formula & case & theory & net spin on all the C atoms [electrons] & net spin on all the Cl atoms [electrons] & net spin on all the Si atoms [electrons] & net spin on all the V atoms [electrons] \\
\hline
4H-SiC & pair made of a Cl-on-C substitution and a vanadium-on-Si substitution, 4H host, +1 charge state, spin-3/2 center at quasi-cubic C and Si sites, symmetry close to Cs & DD-PBE0 on HSE06 geometries & 0.34 & 0.06 & 0.85 & 1.75 \\